First-principles data

monoclinic Mn3Co2Pt2Ni5 (Pm), Ag dopant on a Pt site (next to 4 Co, 4 Mn, 2 Ni and 2 Pt), substituted fraction x = 1/4 / r²SCAN (remark: doubtful: the cell isn't fully relaxed) / substitution energy E_sub: 1.48 eV